an Al vacancy near the interface of pseudomorphic Al0.25Ga0.75N on GaN(0001), 1.6 Å into the Al0.25Ga0.75N from interface 1, the Ga face, (0001), of GaN against Al0.25Ga0.75N, at a site bonded to 4 N
functional: HISS
remark: one site in one model; the defect moves or rebonds away from this site; the same calculation in HSE06 missed its lab check
effective correlation energy U (charge +3): 1.13 eV

interstitial hydrogen near the 4H-SiC(11-20)/SiO2 interface, depth of 0.1 Å in amorphous SiO2 from interface 1, 1 C neighbor(s) in charge state +1, 2 Si neighbor(s) in charge state -1
functional: HISS
remark: one site in one model; its depth differs with its charge; the same calculation in HSE06 missed its lab check
effective correlation energy U (charge 0): 0.65 eV

H interstitial close to the Ge(001)/HfO2 interface, 0.2 Å into the amorphous HfO2 from interface 1, the upper (001) face of Ge against HfO2, bonded to 1 O at charge +1, bonded to 1 O at charge -1
functional: TASK
remark: one site in one model; includes a wider rearrangement of the stack; the H stays a proton, with its electrons on the stack's own atoms; its depth differs with its charge; the same calculation in HSE06 missed its lab check
effective correlation energy U (charge 0): -0.63 eV

O vacancy near the amorphous ZrO2/amorphous SiO2 interface, z = 0.3 Å into a-SiO2 (z = 0 at interface 2), bonding neighbors: 1 Si, 2 Zr
functional: HSE06 hybrid DFT
remark: one site in one model; includes a wider rearrangement of the stack; this method missed its lab check
effective correlation energy U (charge +1): -2.16 eV

near-interface In_Hf in an a-HfO2/a-InGaZnO4 stack, 5.7 Å deep in the a-HfO2 layer measured from interface 1, bonded to 7 O
functional: TASK
remark: one site in one model; involves a charge at which the stack's own anions bond to each other; not converged with the cell's size; the same calculation in HSE06 missed its lab check
effective correlation energy U (charge 0): -0.85 eV

indium interstitial near the heterointerface of an amorphous HfO2 film on amorphous In3GaZn2O8, 0.5 Å past interface 1 into the amorphous HfO2, for q = +3 bound to 5 O, for q = +1 bound to 5 O + 1 Zn
functional: TASK
remark: one site in one model; includes a wider rearrangement of the stack; the defect moves or rebonds away from this site; not converged with the cell's size; the same calculation in HSE06 missed its lab check
effective correlation energy U (charge +2): -1.81 eV

a regular Si atom (as a self-trapping site) near the interface of amorphous HfO2 on amorphous SiO2, 2.2 Å into the amorphous SiO2 from interface 1, at a site bonded to 4 O
functional: TASK
remark: one site in one model; the same calculation in HSE06 missed its lab check
effective correlation energy U (charge -1): -0.19 eV

Ga-site vacancy close to the Al2SiO5/GaN(0001) interface, 0.8 Å into GaN from interface 1, Ga-face GaN (0001) / Al2SiO5, mixed 3 N, 1 O coordination
functional: r2SCAN meta-GGA
remark: one site in one model; the defect moves or rebonds away from this site; includes a wider rearrangement of the stack; not converged with the cell's size; the same calculation in HSE06 missed its lab check
effective correlation energy U (charge +3): 1.38 eV
effective correlation energy U (charge +2): -0.15 eV

interface-adjacent H interstitial in the Al2O3/Al0.25Ga0.75N(0001) heterostructure, 5.0 Å into the Al0.25Ga0.75N from interface 2, the N face, (000-1), of Al0.25Ga0.75N against Al2O3, bonded to 1 N at charge +1, bonded to 2 Al + 1 Ga at charge -1
functional: HISS
remark: one site in one model; the same calculation in HSE06 missed its lab check
effective correlation energy U (charge 0): -2.85 eV

B interstitial near the SiO2/Si3N4 interface, 1.1 Å into the amorphous Si3N4 from interface 2, bonded to 1 N + 2 O at charge +3, bonded to 1 N + 1 O + 1 Si at charge -1
functional: TASK
remark: one site in one model; includes a wider rearrangement of the stack; its rebonding leaves an atom further out short of a bond; the defect moves or rebonds away from this site; the same calculation in HSE06 missed its lab check
effective correlation energy U (charge +2): -1.45 eV
effective correlation energy U (charge +1): 2.55 eV

hydrogen interstitial near the heterointerface of an amorphous La2O3 film on amorphous SiO2, distance to interface 1 = 3.1 Å, in a-La2O3, local coordination 1 La + 1 O at q = +1, 3 La at q = -1
functional: TASK
remark: one site in one model; the H stays a proton, with its electrons on the stack's own atoms; the same calculation in HSE06 missed its lab check
effective correlation energy U (charge 0): -2.25 eV

silicon vacancy (V_Si) in the vicinity of the Si(001)-Si3N4 interface, 1.2 Å from interface 1 into the Si, bonds to 2 N and 2 Si
functional: HSE06 hybrid DFT
remark: one site in one model; the defect moves or rebonds away from this site; includes a wider rearrangement of the stack; its rebonding leaves an atom further out short of a bond; this method missed its lab check
effective correlation energy U (charge -1): 0.57 eV

Al vacancy in the near-interface region of Si3N4 on polar-face Al0.25Ga0.75N, interface 1 (Si3N4 against metal-polar (0001) Al0.25Ga0.75N), 5.8 Å into Al0.25Ga0.75N, bonded to 4 N
functional: TASK
remark: one site in one model; the defect moves or rebonds away from this site; the same calculation in HSE06 missed its lab check
effective correlation energy U (charge +3): 0.82 eV

an O vacancy near the interface of amorphous Al2O3 on monolayer MoS2, 1.5 Å into the amorphous Al2O3 from interface 1, at a site bonded to 3 Al
functional: HISS
remark: one site in one model; includes a wider rearrangement of the stack; not converged with the cell's size; a charge may be bound only by the small cell; a lower structure may be missing; the same calculation in HSE06 missed its lab check
effective correlation energy U (charge +1): -1.28 eV

interstitial O near the interfaces of the Hf0.5Zr0.5O2/SiO2/Si(001) structure, 1.5 Å into the amorphous SiO2 from interface 3, the second interface of SiO2 with Hf0.5Zr0.5O2, bonded to 1 O + 1 Si at charge 0, bonded to 2 Si at charge -2
functional: TASK
remark: one site in one model; not converged with the cell's size; the same calculation in HSE06 missed its lab check
effective correlation energy U (charge -1): -0.22 eV

vacant O site near the amorphous SiO2/monolayer MoS2 interface, 7.5 Å deep in the a-SiO2 layer measured from interface 1, bonded to 2 Si
functional: TASK
remark: one site in one model; includes a wider rearrangement of the stack; not converged with the cell's size; the same calculation in HSE06 missed its lab check
effective correlation energy U (charge +1): -2.44 eV